First-principles data

We ran DFT-LDA on wurtzite AlN containing 8.33 at.% indium relative to total cations ((0001) film, εxx = εyy = -2%, single SQS cell (Al44In4N48)) (remark: the same calculation in r2SCAN+rVV10 missed its lab check) and found that its electromechanical coupling kt² is 4.0 %.

We ran HSE on wurtzite ZnO co-doped with Li (25% of cation sites) and In (25% of cation sites) (relaxed lattice parameters and positions (zero stress), one Zn24Li12In12O48 SQS, no configurational averaging) (remark: not checked against measurements) and found that its electromechanical coupling kt² is 20.5 %.

When wurtzite Ga0.75Sc0.25N with In on 16.7% of the cation sites (stress-free, one quasi-random Ga28Sc12In8N48 cell) is calculated with HSE (remark: not checked against measurements), the electromechanical coupling kt² is 6.7 %.

We ran GGA-PBEsol on wurtzite Al0.67Sc0.33N in which Ca replaces 8.33% of the cations and O replaces 8.33% of the anions (relaxed lattice parameters and positions (zero stress), one Al28Sc16Ca4N44O4 SQS, no configurational averaging) (remark: the same calculation in r2SCAN+rVV10 missed its lab check) and found that its electromechanical coupling kt² is 23.0 %.

When wurtzite AlN containing 8.33 at.% boron relative to total cations ((0001) film, εxx = εyy = -2%, single SQS cell (Al44B4N48)) is calculated with r²SCAN (remark: the same calculation in r2SCAN+rVV10 missed its lab check), the electromechanical coupling kt² is 2.0 %.

We ran HSE on P-doped wurtzite Al0.75Sc0.25N (2.08% anion substitution) (relaxed lattice parameters and positions (zero stress), one Al36Sc12PN47 SQS, no configurational averaging) (remark: the same calculation in r2SCAN+rVV10 missed its lab check) and found that its electromechanical coupling kt² is 15.4 %.

When wurtzite Al0.75Sc0.25N containing 8.33 at.% boron relative to total cations ((0001) film, εxx = εyy = -3%, single SQS cell (Al32Sc12B4N48)) is calculated with r2SCAN+rVV10 (remark: this method missed its lab check), the electromechanical coupling kt² is 6.6 %.

When w-AlN with 12.5% Hf and 4.17% compensating vacancies on the cation sublattice (relaxed lattice parameters and positions (zero stress), one Al40Hf6N48 SQS, no configurational averaging) is calculated with r2SCAN+rVV10 (remark: this method missed its lab check), the electromechanical coupling kt² is 16.3 %.

We ran DFT-LDA on wurtzite GaN containing 33.3 at.% gadolinium relative to total cations ((0001) film, εxx = εyy = -3%, single SQS cell (Ga32Gd16N48)) (remark: not checked against measurements) and found that its electromechanical coupling kt² is 1.5 %.

We ran r²SCAN on wurtzite GaN containing 8.33 at.% gadolinium relative to total cations ((0001) film, εxx = εyy = +2%, single SQS cell (Ga44Gd4N48)) (remark: not checked against measurements) and found that its electromechanical coupling kt² is 4.7 %.

When wurtzite-type ZnO (under no external stress) is calculated with HSE (remark: not checked against measurements), the electromechanical coupling kt² is 7.1 %.

When wurtzite AlN containing 8.33 at.% ytterbium relative to total cations (relaxed lattice parameters and positions (zero stress), one Al44Yb4N48 SQS, no configurational averaging) is calculated with GGA-PBEsol (remark: the same calculation in r2SCAN+rVV10 missed its lab check), the electromechanical coupling kt² is 10.1 %.